First-principles data

At the r²SCAN level, La2Cd7Sn2Bi9 [Cm] (no spin) shows a cell volume per atom of 34.2 Å³ per atom.
According to r²SCAN+rVV10, PbSiAs₂ [#122] has a cell volume per atom of 24.6 Å³ per atom.